First-principles data

Q: What does HSE06 hybrid DFT give for a La-on-W substitution in 2H-WSe$_{2}$ (space group No. 194) (remark: not converged with the cell's size; less sure for a partly filled d or f shell; a charge may not be stable; not checked against measurements)?
A: The transition level above valence band (-2/-3) is 1.37 eV and the transition level below conduction band (-2/-3) is 0.14 eV.